Computed values

monoclinic Sc2GaN3 [C2/m], uniaxial [100] strain of -2%; DFT-PBE; reciprocal of the direction-averaged inverse hole effective mass: 0.535 m0; strain energy per atom: 5.057 meV atom⁻¹; uniaxial stress (+ tensile, − compressive): -7.303 GPa
tetragonal W3MoO12 [P4], -1% (001) biaxial strain; r²SCAN+rVV10 (remark: doubtful); reciprocal of the direction-averaged inverse hole effective mass: 1.358 m0
rhombohedral HfSi2N4 [R3m], cell parameters taken from GeSi2N4; DFT (LDA); reciprocal of the direction-averaged inverse hole effective mass: 0.940 m0
orthorhombic Ti2ZrO6 [Immm]; mBJ (remark: doubtful); reciprocal of the direction-averaged inverse hole effective mass: 0.663 m0